Simulation summary

formula  case  method  remark  core-level Ru 3d5/2 binding energy (from the Fermi level, calibrated to one measured line) [eV]  core-level Ru 3d5/2 binding-energy shift (relative to the substrate's own line) [eV]
adsorbate-free Ru (0001) facet  surface Ru atom (bonded to 9 Ru, and to Cl of the adsorbate; level with the adsorbate-free surface's top heavy atom; one of 4 alike) beside intact adsorbed MoCl5, coverage 0.99 × 10¹⁴ cm⁻²  PBEsol ΔSCF on r2SCAN+rVV10 geometries  its lab check passed, but had no case like this  279.71  -0.28